At the PBE0 level, strontium pyrotantalate in Fd-3m, cubic shows a ΔHf of -3.12 eV/atom.
According to r2SCAN+rVV10, Ta5Sn2Si in I4/mcm, tetragonal has a ΔHf of -0.24 eV/atom.
According to r2SCAN, elpasolite-type K2LiFeF6 in Fm-3m has a ΔHf of -2.99 eV/atom.
According to r2SCAN, TiNb2Cu in P4/nmm, tetragonal has a ΔHf of -0.05 eV/atom.
According to r2SCAN, Ag4Cd4Ga3AlTe6Se6 in P2, monoclinic has a ΔHf of -0.53 eV/atom.
According to PBEsol, Sr2Y6SbSe7 in Fm-3m has a ΔHf of -1.80 eV/atom.
According to r2SCAN+rVV10, indium(II) sulfide in Pbca, orthorhombic has a ΔHf of -0.70 eV/atom. When InS (Pnnm) is measured, the formation enthalpy is -33.6 kcal/mol (298 K, combustion calorimetry).
At the r2SCAN level, LuScGe2 in Pmmn, orthorhombic shows a ΔHf of -0.88 eV/atom.
At the r2SCAN+rVV10 level, (SOF3)(BF4) in R3m, rhombohedral shows a ΔHf of -2.22 eV/atom.
At the PBEsol level, V3C8O6 in P-31m, trigonal shows a ΔHf of -1.21 eV/atom.
At the r2SCAN+U level, Bi2MnO4 in Imm2 shows a ΔHf of -1.38 eV/atom.
According to r2SCAN+U+rVV10, AlMoF6 in R-3, rhombohedral has a ΔHf of -3.34 eV/atom.
According to r2SCAN+U, PtVO4 in Pmc21, orthorhombic has a ΔHf of -1.53 eV/atom.
According to r2SCAN, Cs4Hf3O7(O2) in P21/m, monoclinic has a ΔHf of -2.66 eV/atom.
According to r2SCAN, CsRbHf6O13 in Cm, monoclinic has a ΔHf of -3.48 eV/atom.
At the r2SCAN level, LiF in Fm-3m shows a ΔHf of -3.17 eV/atom. Measurements on LiF (Fm-3m) find a formation enthalpy of -616 kJ/mol, or -3.19 eV/atom (298.15 K).
According to r2SCAN, V3Fe2SiN in Fd-3m, cubic (no spin) has a ΔHf of -0.63 eV/atom.
At the r2SCAN+U+rVV10 level, MnZrF6·5H2O in C2, monoclinic shows a ΔHf of -1.99 eV/atom.
According to r2SCAN, LiZn5Sn5VN12 in Pc has a ΔHf of -0.23 eV/atom.
At the r2SCAN level, LiSnSb in P4/nmm, tetragonal shows a ΔHf of -0.28 eV/atom.
At the rev-vdW-DF2 level, α-diarsenic tritelluride in C2/m, monoclinic shows a ΔHf of -0.01 eV/atom. Experiment gives it a formation enthalpy of -9 kcal/mol (298 K).
According to r2SCAN, ScZr3Pd8Pt4 in I4/mmm, tetragonal has a ΔHf of -0.98 eV/atom.
At the r2SCAN level, vanadium(IV) oxide in P42nm, tetragonal (no spin) shows a ΔHf of -2.56 eV/atom. As measured, VO2 (P21/c) has a formation enthalpy of -713 kJ/mol (298 K).
At the r2SCAN level, Th2Zn17 in R-3m, rhombohedral shows a ΔHf of -0.26 eV/atom.
At the r2SCAN level, CaSc3O3N in Pm-3m, cubic shows a ΔHf of -2.92 eV/atom.
According to HSE06, FrNb3O8 in P21/m, monoclinic has a ΔHf of -2.65 eV/atom.
According to HSEsol, IrAlSi6 in R-3, rhombohedral has a ΔHf of -0.27 eV/atom.
At the r2SCAN level, TbNi4Au in F-43m shows a ΔHf of -0.36 eV/atom.
At the r2SCAN level, Na2Hf3S6 in C2/m, monoclinic shows a ΔHf of -1.75 eV/atom.
At the r2SCAN level, RuBO3 in R-3c, rhombohedral shows a ΔHf of -1.75 eV/atom.
At the r2SCAN+rVV10 level, Bi2OSe2 in C2/m, monoclinic shows a ΔHf of -0.72 eV/atom.
At the r2SCAN level, RaThHg2Pb2 in P-6m2, hexagonal shows a ΔHf of -0.49 eV/atom.